HSE06 gives Cr$_{Sn}$ in rutile SnO$_2$ in #136 (charge +1, spin 1/2, about D2h symmetry, nucleus: Sn with 6 O at 2.06 to 2.09 Å, 5.87 Å from the atom with the most spin, mean of 4 alike) (remark: the ground state is unsure; the isotropic part lacks core polarization) a smallest-magnitude principal value of the ¹¹⁹Sn hyperfine tensor of -13.3 MHz, a principal ¹¹⁹Sn hyperfine coupling constant of intermediate magnitude of -13.4 MHz and an A(¹¹⁹Sn) principal value (largest in magnitude) of -14.3 MHz.